{"formula": "purple plague (gold dialuminide)", "sg": "Fm-3m", "case": "ε_[110] = +2%, uniaxial", "xc": "GGA-PBEsol", "N(E) within ~0.2 eV of EF [states/eV per atom]": 0.304, "⟨vF⟩ [10⁵ m/s]": 10.74, "total energy per atom referenced to zero strain [meV per atom]": 2.137, "uniaxial tensile stress (negative in compression) [GPa]": 2.173}
{"formula": "Cs1 S1 Sc1 Se1", "sg": "R3m", "xc": "MS2", "formation energy [eV atom⁻¹]": -1.8}
{"formula": "C2I4O2Pt2", "sg": "C2/c", "case": "at 4 GPa", "xc": "HSE06+D3(BJ)", "average volume per atom [A^3/atom]": 23}
{"formula": "Co4 Nb5 Ni2 Ti1", "sg": "Imm2", "xc": "PET-OMat-S (machine-learned potential)", "average volume per atom [A^3/atom]": 14}
{"formula": "InF3 (indium trifluoride)", "sg": "R-3c", "case": "ε_biax = -3% in the (0001) plane", "xc": "GW (G₀W₀@PBE)", "theoretical direct band gap [eV]": 7.372, "expt.": "unstrained InF3 (R-3c): band gap = 8.2 eV"}
{"formula": "KGaTe2", "sg": "Cccm", "xc": "mBJ", "remark": "doubtful", "directionally averaged hole effective mass (harmonic mean) [mₑ]": 1.188}
{"formula": "Au6 In1 Sb1", "sg": "I4/mmm", "xc": "HSE", "average volume per atom [A^3/atom]": 19}
{"formula": "Hf3ZrS8", "sg": "Pmmm", "xc": "GGA-PBEsol", "formation energy [eV atom⁻¹]": -1.3}
{"formula": "Co2B (dicobalt boride)", "sg": "I4/mcm", "case": "biaxially strained by +2.4% in the (001) plane, cell otherwise fixed", "xc": "HSE", "theoretical E_gap [eV]": 0.0, "expt.": "unstrained Co2B (I4/mcm): band gap = 0 eV (a metal, no gap)"}
{"formula": "Ca1 Ge1 Pd1", "sg": "P21/c", "xc": "MACE-MPA-0 (machine-learned potential)", "average volume per atom [A^3/atom]": 21}
{"formula": "Cd4 Se5 Sn1", "sg": "I4/mmm", "case": "ε_[110] = +1.5%, uniaxial", "xc": "BEEF-vdW", "theoretical E_gap [eV]": 0.0}
{"formula": "Ta4Ru3", "sg": "P6/mmm", "xc": "MACE-MPA-0 (machine-learned potential)", "formation energy [eV atom⁻¹]": -0.2}
{"formula": "Ba1 Bi2 Hf1 O6", "sg": "R3", "xc": "r²SCAN", "average electron effective mass [mₑ]": 0.89}
{"formula": "InNbO4 (indium orthoniobate)", "sg": "C2/c", "xc": "r²SCAN", "D_calc [g/cm3]": 6.469, "nearest-neighbor distance averaged over all atoms [Å]": 1.937, "a-axis lattice constant [Å]": 6.980, "c-axis lattice parameter [Å]": 4.971, "angle between the a and c axes of the conventional cell [°]": 132.8, "average distance from the In site to its 8 nearest neighbors [Å]": 2.306}
{"formula": "Cu1 In4 Ni2", "sg": "R-3m", "case": "lattice fixed to that of Ni2AuIn4", "xc": "SevenNet-0 (machine-learned potential)", "GH [GPa]": 17.84, "Young's modulus E in the Hill approximation [GPa]": 48.83, "second-order elastic constant C11 [GPa]": 81.70, "second-order elastic constant C12 [GPa]": 51.42, "second-order elastic constant C13 [GPa]": 52.15, "second-order elastic constant C33 [GPa]": 83.18}
{"formula": "Hf1 S3 Sn1 Te1", "case": "two-dimensional (2D) nanosheet", "xc": "HSE", "remark": "doubtful", "vacuum work function [eV]": 5.6}
{"formula": "Ir1 Ru1", "sg": "P-3m1", "case": "ε_biax = -2% in the (0001) plane", "xc": "SCAN", "average volume per atom [A^3/atom]": 13}
{"formula": "Ca1 Pb2 Te3", "sg": "P-3m1", "xc": "N12-SX", "theoretical direct band gap [eV]": 1.660}
{"formula": "In5Ga3Sb8", "sg": "C2/m", "xc": "HSE", "N(E) within ~0.4 eV of EF [states/eV per atom]": 0.504}
{"formula": "Al2 Hg1 O4", "sg": "P-42m", "xc": "GGA-PBEsol", "average volume per atom [A^3/atom]": 14}
{"formula": "Ir7Sn", "sg": "Fm-3m", "xc": "SevenNet-0 (machine-learned potential)", "GH [GPa]": 61.37, "Young's modulus E in the Hill approximation [GPa]": 172.6, "second-order elastic constant C11 [GPa]": 364.2, "second-order elastic constant C12 [GPa]": 277.4, "second-order elastic constant C44 [GPa]": 77.41, "VRH Poisson's ratio": 0.406}
{"formula": "YCu2BiO2Se2", "sg": "Cmm2", "case": "Cmm2 order", "xc": "SevenNet-0 (machine-learned potential)", "formation energy [eV atom⁻¹]": -1.3}
{"formula": "Ba1 O3 W1", "sg": "Pm-3m", "xc": "r²SCAN", "average volume per atom [A^3/atom]": 13}
{"formula": "In2 Ni1 O4", "sg": "Imma", "xc": "mTASK", "net magnetization [μ_B/atom]": 0.3}
{"formula": "Al2 Mo4 Nb3", "sg": "P-3m1", "case": "ε_[1-100] = -1.5%, uniaxial", "xc": "PET-MAD-S 1.6 (machine-learned potential)", "total energy per atom referenced to zero strain [meV per atom]": 2.390, "uniaxial tensile stress (negative in compression) [GPa]": -3.199}
{"formula": "Al1 C4 Cs2 O12 Sc1", "sg": "P-1", "xc": "HSE", "theoretical direct band gap [eV]": 6.051}
{"formula": "Fe1 Mn3 Pd4", "sg": "P2/m", "case": "ε_biax = -1% in the (001) plane", "xc": "GGA-PBEsol", "average volume per atom [A^3/atom]": 14}
{"formula": "Cr3 Mn2 Mo2 Ru1", "sg": "Pmmm", "xc": "WC", "remark": "doubtful", "N(E) within ~0.2 eV of EF [states/eV per atom]": 0.939, "electron spin polarization in an energy window around EF [%]": 52.37, "highest spin moment of any atom [μ_B]": 2.824}
{"formula": "Cu9 Ni1", "sg": "Cm", "xc": "MACE-MPA-0 (machine-learned potential)", "GH [GPa]": 49.71, "Young's modulus E in the Hill approximation [GPa]": 132.9, "VRH Poisson's ratio": 0.337, "vL (polycrystal) [km/s]": 4.790, "speed of sound (shear waves, polycrystal) [km/s]": 2.376, "Debye temperature from elastic constants [K]": 347.8}
{"formula": "Ag1 Mg1 Y2", "sg": "I-4m2", "xc": "HSE", "remark": "doubtful: it includes the strain energy of another functional's geometry", "formation energy [eV atom⁻¹]": -0.1}
{"formula": "Cu1 Ga2 P1 Se2", "sg": "I-4m2", "case": "lattice fixed to that of CuIn2PSe2", "xc": "HISS", "theoretical direct band gap [eV]": 0.968}
{"formula": "Ni3Sn-type Ni3In", "xc": "r²SCAN", "a-axis lattice constant [Å]": 5.288, "c-axis lattice parameter [Å]": 4.184, "D_calc [g/cm3]": 9.533, "nearest-neighbor distance averaged over all atoms [Å]": 2.518, "expt.": "a = 5.32 Å (Ni3Sn type)"}